tetragonal LaCr2P2(101) surface (I4/mmm), film 3.6 angstroms in thickness
functional: PBEsol
surface energy σ: 1.7 J m-2

PtCu2, film with its surfaces parallel to the (001) planes, t ≈ 11 Å, outermost Cu atoms replaced with Fe
functional: PBEsol
work function: 5.0 eV

SrInN, film with its surfaces parallel to the (100) planes, thickness: approx. 10 Å, indexing: ordered cell
functional: r2SCAN
electronic DOS in a window of about ±0.2 eV centered on the Fermi energy: 0.242 states/eV per atom

orthorhombic Ag2BiInS4 (Pmn21), mercury replacing indium, 1-in-4 replacement
functional: r²SCAN+rVV10
remark: doubtful: the moment doesn't fit the electron count, so bands are partly filled on this k-mesh
total spin magnetic moment of the cell: 0.844 μ_B
max. atomic spin moment m_s: 0.086 μ_B